DFT results

Within r2SCAN+rVV10, the (102) surface of Al2CTe [I-42d] is found to have an E_surf of 1.26 J/m².
Within r2SCAN+rVV10, the Tl₂P₂S₆(031) surface [Immm] is found to have an E_surf of 0.27 J/m².
the NaCu₂PSe₄(101) surface [I-42m] was studied in DFT (r2SCAN), where its E_surf equals 0.23 J/m².
The (001) surface of CsFe2As2 [I4/mmm] was studied in DFT (r2SCAN), where its E_surf equals 0.31 J/m².
The (151) surface of Ti3Zn2Ga [Cmmm] was studied in DFT (r2SCAN), where its E_surf equals 1.90 J/m².
the CaO(210) surface [Pm-3m] was studied in DFT (r2SCAN) (remark: perhaps lowered by a distortion), where its E_surf equals 0.64 J/m². Measurements on CaO (Fm-3m) find a mean surface energy of 1.31 J/m² (296 K, total surface energy, heat of solution).
the γ-Sr₂GeSe₄(100) surface was studied in r2SCAN+rVV10, where its E_surf equals 0.55 J/m².
the SrSm₂O₄(100) surface [Fd-3m] was studied in DFT (r2SCAN) (remark: may be polar), where its E_surf equals 1.40 J/m².
Within DFT (r2SCAN), the Fe₈In₂Sn(40-1) surface [C2/m] is found to have an E_surf of 1.43 J/m².
The (101) surface of Zn2NI [Pnma] was studied in r2SCAN+rVV10, where its E_surf equals 0.77 J/m².
the NbW₄(100) surface [C2/m] was studied in DFT (r2SCAN), where its E_surf equals 3.40 J/m².
Within DFT (r2SCAN), the Sr₆Nb₂O₁₁(-115) surface [P1] is found to have an E_surf of 1.04 J/m².
Within DFT (r2SCAN), the (110) surface of Ti4ON [Fdd2] is found to have an E_surf of 2.47 J/m².
Within DFT (r2SCAN), the (331) surface of NiIrP [F-43m] (no spin) is found to have an E_surf of 1.62 J/m².
the UNi₂Si₂(102) surface [I4/mmm] was studied in DFT (r2SCAN), where its E_surf equals 1.84 J/m².
Within DFT (r2SCAN), the Co₃Al₂Si(11-20) surface [P-3m1] is found to have an E_surf of 2.09 J/m².